PSG with a 1:8 P:Si atomic ratio (modeled as Si₃₂P₄O₇₄), reaction P-O + CH3OH → P-OCH3 + H-O of one molecule with one P-O bond, in the reactant complex for cleavage of one typical P–O bond (length 1.58 Å, P–O–P angle 132°, P center bound to 4 O, departing O to 2 P); r2SCAN+rVV10 (remark: the glass is a bond-switching model); Bader charge on P at the site of attack: 3.77 e; net Bader charge on the departing O: -1.55 e; Bader charge q of the O from the incoming molecule: -1.23 e; QTAIM charge of the transferred H atom: 0.66 e